Computed values

amorphous mixed oxide of indium, gallium and zinc in the atomic proportions 2:1:3, O atom (bonded to 2 In and 2 Zn; 3.86 Å from the defect) at two interstitial H from a split H2 (charge 0; as one H on metal and a hydroxyl; the metals nearest to either H are Zn at 1.7 Å, Zn at 1.8 Å, Zn at 2.2 Å, In at 2.6 Å and In at 2.8 Å)
functional: LAK on r2SCAN geometries
remark: such values missed their lab check; a learned potential made the glass
¹⁷O quadrupolar coupling constant C_Q: -2.05 MHz

cleavage of the Ga–N bond by aqueous HF2⁻ in the Ga(OH)F(H2O)-NHGa(OH)2(H2O) cluster model of GaN, 3 added explicit waters, c(etchant) = 1 mol/L, via initial addition of the new group to the metal
functional: ωB97M-V/SMD//B3LYP-D4
remark: this method missed its lab check; includes the metal's uptake of water; the metal may hold too few waters; forms with a further bridge, which can be much lower, were left out
electronic energy of the entrance-channel complex relative to the separated-reactant asymptote: -74.9 kJ/mol
E_el(TS1, Ga-F formation) − E_el(separated reactants): -68.5 kJ/mol
ΔE_el(INT1, bond intact, new non-aqua ligand on the metal) vs. separated reactants: -125.1 kJ/mol
second-transition-state electronic energy ΔE measured from the isolated reactants (Ga–F bond making): -99.4 kJ/mol
IM2 electronic energy vs. isolated reactants (non-water ligand added to metal, target bond unbroken): -135.8 kJ/mol
electronic energy of transition state 3, where the gallium–nitrogen bond breaks and hydrogen is transferred, relative to infinitely separated reactants: -59.9 kJ/mol

AlH(CH3)2 on NiAl(110) with mixed Al/Ni termination and a Me-amd precoverage of 3.0 per nm², 1.64 nm² cell, Me-amd: N,N'-dimethylacetamidinate
functional: optB88-vdW//rev-vdW-DF2
remark: a rough estimate, and no saddle
ΔE_pen of the molecule through the layer, relative to the free gas-phase molecule: 0.12 eV

(10-14) surface of NiCl2 with one extra NiCl2 unit, reaction Ni* + THF(g) → Ni(THF)* at the added Ni atom (originally bonded to 4 Cl), 1.44 nm² supercell
functional: HSE06-D3(BJ)//r2SCAN+rVV10
remark: not checked against measurements
ΔE_uptake of the ligand: -1.29 eV

Si0.5Ge0.5(100), with OH on each dimer's Si and H on its Ge, on alternate sides of the row, etch step (*Ge)(*GeH)(*Si)Si(OH) + HF(g) + HF(g) → (*Ge)(*Si)SiF(OH) + *GeH2 + HF(g) (HF breaking the Si-Ge dimer bond, with a second HF as the proton's relay), at the Si that starts bonded to O at 1.66, Si at 2.36, Ge at 2.40 and Ge at 2.46 Å, whose 2.46 Å bond breaks, 1.22 nm² cell
functional: r2SCAN+rVV10
remark: this method missed its lab check on barriers; a higher saddle may lie on the way; one random arrangement of the alloy
E_a (from the adsorbed state): 1.54 eV

3C-SiC (F-43m) containing 3.0×10²¹ cm⁻³ of substitutional Se_C (6.25% of the C sublattice), periodic charge-neutral doping, pristine r2SCAN lattice constants, SOC not included
functional: r²SCAN
remark: not checked against measurements
Fermi level relative to the conduction band minimum in the rigid-band model of the undoped host with the same number of electrons: 1.404 eV
Fermi-level density of states N(E_F) for the same number of electrons in rigid host bands: 8.1e+21 per eV per cm³

vanadium aluminum carbide [P6_3/mmc], Cr diffusion via vacancies, replacing aluminum, with an aluminum-site vacancy as its partner
functional: r²SCAN
remark: this method missed its lab check; diffusion in real samples may be far faster
diffusion activation energy at the equilibrium vacancy concentration, bulk Al reference: 4.03 eV

α-cristobalite SiO2(101) slab with 4.9 single Si–OH groups per square nanometer of surface, reaction O-SiH3* + OH → O-SiH2(OH)* + H (ligand's substitution by a radical; following O-H* + SiH3(NiPr2) → O-SiH3* + HNiPr2; the grafted Si is bonded to one O of the surface), cell area 1.63 nm²
functional: RPBE//r2SCAN+rVV10
remark: not checked against measurements; no saddle was found
effective barrier with desorption included (largest climb from any state to a later one along the reaction path): 0.00 eV

Nb(CH3)3Cl2* dissociation to Nb(CH2)(CH3)2Cl2* + H* over Si-precovered, Si-terminated NbSi2(10-12) (13.7 adatoms/nm²), supercell area of 1.53 nm²
functional: harmonic transition-state theory on rev-vdW-DF2
remark: this method missed its lab check on clean surfaces' barriers; an adsorbed state may be short-lived; a ligand has nearly left the adsorbed molecule; the layer has a lower arrangement that the search missed; may be too fast, as any rise to the separated fragments isn't counted
lg(k_fwd/s⁻¹) at 200 °C: 0.9
lg(k_fwd/s⁻¹) at 300 °C: 3.0
lg(k_fwd/s⁻¹) at 400 °C: 4.5

H at an interstitial site in amorphous In-Ga-Zn oxide (In:Ga:Zn = 3:1:2 at. ratio), Fermi level at the conduction band edge, relative to ½H2
functional: HSE06 (relaxed in HSE06)
remark: a learned potential made the glass; the activation energy is too high, to judge by measurements
σ(E_f,min + E_m,LR) over samples, q = +1: 0.13 eV

niobium trialuminide [I4/mmm], D0₂₂, equal biaxial tensile strain within the (001) plane, zero stress along the plane normal
functional: r²SCAN
perpendicular strain ε_⊥ at an in-plane biaxial strain of 0.8%: -0.3 %
perpendicular strain ε_⊥ at an in-plane biaxial strain of 2%: -0.7 %
perpendicular strain ε_⊥ at an in-plane biaxial strain of 4%: -1.4 %
perpendicular strain ε_⊥ at an in-plane biaxial strain of 6%: -2.2 %
perpendicular strain ε_⊥ at an in-plane biaxial strain of 8%: -3.1 %
perpendicular strain ε_⊥ at an in-plane biaxial strain of 10%: -4.0 %

amorphous mixed oxide of indium, gallium and zinc in the atomic proportions 3:1:1, O atom (bonded to 3 In at 2.03 to 2.11 Å), defect-free, melt-quenched sample 8
functional: r2SCAN with semicore states
remark: such values missed their lab check; a learned potential made the glass
¹⁷O quadrupolar coupling constant C_Q: 5.23 MHz

KTO [Pm-3m], cubic perovskite phase, loaded in tension along [100] under uniaxial-stress conditions
functional: r²SCAN
remark: past the first instability in r2SCAN
minimum acoustic wave modulus ρv_min² (1% strain in tension): 104.9 GPa
minimum acoustic wave modulus ρv_min² (2.5% strain in tension): 101.1 GPa
minimum acoustic wave modulus ρv_min² (5% strain in tension): 94.8 GPa
minimum acoustic wave modulus ρv_min² (10% strain in tension): 82.9 GPa
minimum acoustic wave modulus ρv_min² (17.5% strain in tension): 32.6 GPa

monoclinic hafnia [P2_1/c], Al–Al complex (AlHf–AlHf), total magnetization (μB): 0 for q = 0, 1 for q = -1, metastable minimum for q = -1
functional: r²SCAN
remark: one charge is never the lowest (negative U); the host also self-traps holes; such barriers missed their lab check, and real ones can be far lower
hole capture barrier E_b (classical, CCD, initial charge state q = -1): 0.24 eV

one Fe adatom at the triangular-microfaceted B step of the Zn(0001) surface
functional: r2SCAN+rVV10
remark: a lower site may have been missed; the adatom is metastable, as it's lower once it enters or rearranges the surface
nearest-neighbor Zn distance at the step foot: 2.41 Å
q_Bader at the step foot: 0.23 e
absolute Hirshfeld spin moment at the foot of the step: 3.08 μ_B

interstitial V in amorphous Ta50C25N25, atom relaxed after insertion at the largest voids, unweighted mean over sites
functional: r²SCAN
remark: this method missed its lab check; a learned potential made the glass; the glass settled further at some sites; single hops understate the barrier to diffusion
lowest hopping barrier (single jump): 2.42 eV